formula & space group & system & theory & remark & result \\
\hline
NbTi$_{3}$CN$_{3}$ & R3m & neutral V$_{\mathrm{Ti}}$ (site 3 of 3), calculated in a cell of 32 atoms & DFT-r2SCAN & - & mean density of states in a window of roughly ±0.4 eV centred on E$_{F}$ 0.328 states/eV per atom \\
Ta2W2Ge3Si5 & Pm & - & AM05 & - & mean density of states in a window of roughly ±0.4 eV centred on E$_{F}$ 0.258 states/eV per atom \\
SnAlZr$_{6}$ & Pm$\bar{3}$ & Ge$_{\mathrm{Al}}$, 1 in every 4 substituted & DFT-r2SCAN & - & mean density of states in a window of roughly ±0.4 eV centred on E$_{F}$ 1.157 states/eV per atom \\
In$_{2}$CaSi$_{2}$ & P2 & Ge$_{\mathrm{Si}}$ (5-fold site), 1 in every 12 substituted & DFT-r2SCAN & - & mean density of states in a window of roughly ±0.4 eV centred on E$_{F}$ 0.177 states/eV per atom \\
ZnCuO$_{2}$ & P3m1 & - & DFT (LDA) & - & mean density of states in a window of roughly ±0.4 eV centred on E$_{F}$ 0.757 states/eV per atom \\
SnInPd & P3m1 & neutral V$_{\mathrm{Sn}}$, calculated in a cell of 27 atoms & DFT-r2SCAN & - & mean density of states in a window of roughly ±0.4 eV centred on E$_{F}$ 0.441 states/eV per atom \\
WTaS$_{3}$Se & - & Br$_{\mathrm{Se}}$ in a sheet, with 25% bromine & DFT-r2SCAN & - & mean density of states in a window of roughly ±0.4 eV centred on E$_{F}$ 0.358 states/eV per atom \\
Zr$_{4}$C$_{3}$N & Pm$\bar{3}$m & neutral C$_{\mathrm{N}}$, calculated in a cell of 32 atoms & DFT-PBEsol & - & mean density of states in a window of roughly ±0.4 eV centred on E$_{F}$ 0.204 states/eV per atom \\
Zn$_{6}$VTi & P4/mmm & - & DFT (LDA) & - & mean density of states in a window of roughly ±0.4 eV centred on E$_{F}$ 0.621 states/eV per atom \\
Co$_{7}$Hf$_{4}$Ge$_{6}$ & Im$\bar{3}$m & neutral V$_{\mathrm{Hf}}$, calculated in a cell of 34 atoms & DFT-PBE & - & mean density of states in a window of roughly ±0.4 eV centred on E$_{F}$ 0.489 states/eV per atom \\
TaMoSe2Te2 & P3m1 & neutral Se vacancy (next to 3 Mo), 24-atom cell & r2SCAN+rVV10 & - & mean density of states in a window of roughly ±0.4 eV centred on E$_{F}$ 0.471 states/eV per atom \\
Al$_{5}$GaTi$_{6}$ & C2/m & - & r2SCAN+SOC & - & mean density of states in a window of roughly ±0.4 eV centred on E$_{F}$ 0.764 states/eV per atom \\
PbSiGe$_{2}$ & P$\bar{4}$m2 & Bi$_{\mathrm{Si}}$, 1 in every 8 substituted & DFT (LDA) & - & mean density of states in a window of roughly ±0.4 eV centred on E$_{F}$ 0.179 states/eV per atom \\
Lu$_{8}$Te & P$\bar{6}$2m & W$_{\mathrm{Lu}}$ (13-fold site), 1 in every 24 substituted & DFT-PBE & - & mean density of states in a window of roughly ±0.4 eV centred on E$_{F}$ 1.008 states/eV per atom \\
CuCr2Se4 & I41/amd & Zn substituting for Cu, 1 in 4 & DFT-PBEsol & - & mean density of states in a window of roughly ±0.4 eV centred on E$_{F}$ 0.308 states/eV per atom; spin polarisation in the vicinity of the Fermi level 71.07 %; total magnetization of the cell 21.21 μB; max. atomic spin moment m$_{s}$ 2.653 μB \\
Ta2WMo2C5 & P3m1 & - & DFT-PBE & - & mean density of states in a window of roughly ±0.4 eV centred on E$_{F}$ 0.414 states/eV per atom \\
CdMg4SeTe4 & R-3m & Sb substituting for Mg (next to 6 Te), 6.25% Sb & r2SCAN+D3(BJ) & - & mean density of states in a window of roughly ±0.4 eV centred on E$_{F}$ 0.094 states/eV per atom \\
Ta5NbN6 & P-62m & - & DFT (LDA) & - & mean density of states in a window of roughly ±0.4 eV centred on E$_{F}$ 0.113 states/eV per atom \\
Ag$_{2}$Mg & C2/m & neutral V$_{\mathrm{Ag}}$ (site 3 of 3), calculated in a cell of 36 atoms & DFT-PBE & - & mean density of states in a window of roughly ±0.4 eV centred on E$_{F}$ 0.321 states/eV per atom \\
C15 HfZn2 & Fd-3m & Mo substituting for Hf, 1 in 8 & DFT (LDA) & - & mean density of states in a window of roughly ±0.4 eV centred on E$_{F}$ 0.854 states/eV per atom \\
Pb$_{4}$PdFe & I422 & Cu$_{\mathrm{Fe}}$, with 25% copper & DFT (LDA) & - & mean density of states in a window of roughly ±0.4 eV centred on E$_{F}$ 0.658 states/eV per atom; spin polarisation in the vicinity of the Fermi level -37.64 %; total magnetization of the cell 7.458 μB; max. atomic spin moment m$_{s}$ 2.521 μB \\
Ag$_{8}$K$_{2}$Te$_{3}$Se$_{3}$ & Pmm2 & La$_{\mathrm{K}}$ (19-fold site), 1 in every 4 substituted & optB86b-vdW & - & mean density of states in a window of roughly ±0.4 eV centred on E$_{F}$ 0.224 states/eV per atom \\
NbRuBa$_{2}$O$_{6}$ & P4/mmm & - & DFT-PBEsol & - & mean density of states in a window of roughly ±0.4 eV centred on E$_{F}$ 0.311 states/eV per atom; spin polarisation in the vicinity of the Fermi level -18.06 %; max. atomic spin moment m$_{s}$ 0.746 μB \\
VTiGeSi$_{3}$ & C2 & - & DFT-PBE & - & mean density of states in a window of roughly ±0.4 eV centred on E$_{F}$ 0.367 states/eV per atom \\
Al$_{8}$WTi$_{3}$ & Amm2 & Mn$_{\mathrm{Ti}}$ (site 2 of 3), 1 in every 9 substituted & DFT-PBEsol & - & mean density of states in a window of roughly ±0.4 eV centred on E$_{F}$ 0.535 states/eV per atom; spin polarisation in the vicinity of the Fermi level 2.06 %; total magnetization of the cell 2.97 μB; max. atomic spin moment m$_{s}$ 2.650 μB \\
NiCoPt$_{2}$Ir$_{4}$Si$_{8}$ & Cm & - & DFT (LDA) & - & mean density of states in a window of roughly ±0.4 eV centred on E$_{F}$ 0.226 states/eV per atom; alloy formation enthalpy from the Pm parent compounds Ir$_{2}$PtNiSi$_{4}$ and Ir$_{2}$PtCoSi$_{4}$ -8.989 meV atom⁻¹ \\
Cu$_{2}$CaSrO$_{4}$ & P4/mmm & - & DFT-PBE & - & mean density of states in a window of roughly ±0.4 eV centred on E$_{F}$ 0.191 states/eV per atom \\
Ru$_2$Cl$_3$Br$_3$ & Amm2, no. 38 & - & rVV10 & doubtful & mean density of states in a window of roughly ±0.4 eV centred on E$_{F}$ 0.605 states/eV per atom \\
ordered Sn$_{0.5}$Ge$_{0.25}$Si$_{0.25}$ & R3m & - & DFT-PBEsol & - & mean density of states in a window of roughly ±0.4 eV centred on E$_{F}$ 0.054 states/eV per atom \\
ordered PtGe$_{0.5}$Si$_{0.5}$ & P4mm & - & DFT-r2SCAN & - & mean density of states in a window of roughly ±0.4 eV centred on E$_{F}$ 0.169 states/eV per atom \\
ScSe & I4/mmm & Br$_{\mathrm{Se}}$, biaxial ε$_{∥}$ = -1.6% on (001), doping level 1/16 & DFT-PBE & - & mean density of states in a window of roughly ±0.4 eV centred on E$_{F}$ 0.624 states/eV per atom \\
AlNaSi & P4/nmm & - & SCAN & doubtful: the average over energy may be far from the value at the Fermi level itself, and can even change the other way & mean density of states in a window of roughly ±0.4 eV centred on E$_{F}$ 0.112 states/eV per atom \\